First-principles data

Within DFT-LDA, K3TaO8 [I-42m] (+1.5% biaxial strain in the (001) plane, other dimensions held) is found to have a conduction-band effective mass of 1.43 m0.

Within GGA-PBE, Li2SbNbO6 [R-3] is found to have a conduction-band effective mass of 0.70 m0.

Within GGA-PBEsol, LaBiAl2O6 (lanthanum bismuth aluminum oxide) [I-42m, No. 121] is found to have a conduction-band effective mass of 0.29 m0.

ordered Si0.5Ge0.5 [Cm, No. 8] was studied in GGA-PBEsol (remark: doubtful), where its conduction-band effective mass equals 0.24 m0.